DFT results

1. the bcc Mo(110) / Ca-terminated CrB-type CaSi(010) junction, listed from the bottom up, matched at 15:6 surface cells, strained by up to 0.5%, each crystal's close-packed rows turned from the last one's by 19°: PBEsol + Landauer transport (remark: the same calculation in r2SCAN missed its lab check on sharp joins of pure metals; an idealized interface; a layer is distorted or partly rebuilt; may not be converged; sensitive to the cell, as the crystal has few channels; a lower structure may exist) AR 10.6 fΩ m², mean R for electrons entering the interface from the upper CaSi 62.2 %, area-normalised Landauer conductance, G/A 0.07378 ×10¹⁵ S/m²